formula & space group & system & functional & remark & result \\
\hline
GaSn2Sb & I-42d & - & vdW-DF-cx & - & density of states within about 0.2 eV of the Fermi level 0.054 states/eV per atom \\
La2Ni2Ag & P4/mbm & - & GGA-PBEsol & - & density of states within about 0.2 eV of the Fermi level 0.688 states/eV per atom; shear modulus (Hill average) 22.05 GPa; Young's modulus (Hill average) 60.07 GPa; elastic constant C11 88.14 GPa; elastic constant C12 65.80 GPa; elastic constant C13 58.79 GPa \\
LaScCu4 (10-10) & P6/mmm & 7.3 Å thin film & GGA-PBEsol & - & density of states within about 0.2 eV of the Fermi level 0.788 states/eV per atom \\
Sc3Mo4 & I4/mmm & (100) surface, 6.3 Å film & HISS & - & density of states within about 0.2 eV of the Fermi level 0.892 states/eV per atom \\
ordered CdSn0.5Ge0.5As2 & I-42m & - & GAM & - & density of states within about 0.2 eV of the Fermi level 0.096 states/eV per atom \\
Pd6Au5Al (001) & Immm & 18.7 Å thin film & HISS & - & density of states within about 0.2 eV of the Fermi level 0.186 states/eV per atom \\
Ti3Nb2 & I4/mmm & - & rev-vdW-DF2 & - & density of states within about 0.2 eV of the Fermi level 1.718 states/eV per atom \\
ScPd6Sn2 & P-62m & - & GGA-PBEsol & - & density of states within about 0.2 eV of the Fermi level 0.319 states/eV per atom; shear modulus (Hill average) 45.78 GPa; Young's modulus (Hill average) 124.7 GPa; elastic constant C11 240.5 GPa; elastic constant C12 132.3 GPa; elastic constant C13 118.8 GPa \\
MgZr2In & I4/mmm & (100) surface, 4.4 Å film & r²SCAN+SOC & - & density of states within about 0.2 eV of the Fermi level 1.521 states/eV per atom \\
Heusler TiPd2In (110) & - & 11.2 Å thin film & r²SCAN+rVV10+SOC & - & density of states within about 0.2 eV of the Fermi level 0.766 states/eV per atom \\
LaAuZn2Ge & I4mm & (100) surface, 4.2 Å film & r²SCAN+SOC & - & density of states within about 0.2 eV of the Fermi level 0.696 states/eV per atom \\
Pt5Al (010) & Cmmm & 11.7 Å thin film & r²SCAN+SOC & doubtful & density of states within about 0.2 eV of the Fermi level 0.772 states/eV per atom \\